Calculated properties

| Compound | Symmetry | System | Method | Result |
|---|---|---|---|---|
| CoAgCu3 | R3m | -1% biaxial strain in the (0001) plane | MACE-MPA-0 (machine-learned potential) | strain energy per atom 2.297 meV per atom; avg. in-plane stress (+ = tension) -2.869 GPa |
| SnGe | Amm2 | -0.5% uniaxial strain along [100] | PET-OMAD-S (machine-learned potential) | strain energy per atom 0.026 meV per atom; σ (uniaxial, tension positive) -0.060 GPa |